DFT results

r2SCAN+rVV10//rev-vdW-DF2 gives Zn(C2H5)_ads + H_ads → Zn_ads + C2H6_ads on the (111) surface of nickel (remark: this method puts whole depositions too far uphill) a reaction energy (each species adsorbed separately) of 0.06 eV.
r2SCAN+rVV10//rev-vdW-DF2 gives the reaction Ru(dmbd)(CO)3* → Ru(dmbd)(CO)2* + CO* on Al-terminated RuAl(100) (dmbd: 2,3-dimethylbutadiene) (remark: this method puts whole depositions too far uphill) a reaction energy (each species adsorbed separately) of -1.07 eV.